Simulation summary

Within r2SCAN meta-GGA, B4 Ti1 V1 in P6/mmm, no. 191 is found to have an enthalpy of formation of -0.94 eV atom⁻¹. Within DFT (PBEsol), Mg2Ru2Al in I4/mmm is found to have an enthalpy of formation of -0.16 eV atom⁻¹. C1 Hf3 In1 in Pm-3m, no. 221 was studied in r2SCAN meta-GGA, where its enthalpy of formation equals -0.55 eV atom⁻¹. Within r2SCAN meta-GGA, La1 Pd2 Sb2 in P4/nmm, no. 129 is found to have an enthalpy of formation of -0.95 eV atom⁻¹. Ag1 Al1 O4 Zn2 in I-42m, no. 121 was studied in r2SCAN meta-GGA, where its enthalpy of formation equals -1.82 eV atom⁻¹. Within r2SCAN+rVV10, Cl5 Cs2 Pd1 in P4/mmm, no. 123 is found to have an enthalpy of formation of -1.61 eV atom⁻¹. B2 Pt3 in P6$_{3}$/mmc, no. 194 (ISPIN = 1) was studied in r2SCAN meta-GGA, where its enthalpy of formation equals -0.19 eV atom⁻¹. Within r2SCAN meta-GGA, Al1 Cd2 Li2 in R-3m, no. 166 is found to have an enthalpy of formation of -0.19 eV atom⁻¹.